| Crystal | Case | Method | Remark | Iridium 4f7/2 electron binding energy below the Fermi level after calibration against a single experimental peak [eV] | Ir 4f7/2 relative binding energy (substrate line set to zero) [eV] | Ir 4f7/2 BE shift from the substrate line (initial-state part only) [eV] | Final-state contribution to the Ir 4f7/2 core-level shift relative to the substrate peak [eV] |
|---|---|---|---|---|---|---|---|
| bare Ir(111) | surface Ir atom (bonded to 9 Ir, and to C of the adsorbate; 0.1 Å above the adsorbate-free surface's top heavy atom) beside the adsorbed product of the step Me* → CH2* + H* (earlier: Me is adsorbed alone), coverage 0.98 per nm² | r²SCAN ΔSCF on r²SCAN+rVV10 geometries | the product may have lower forms | 60.56 | -0.25 | -0.35 | 0.10 |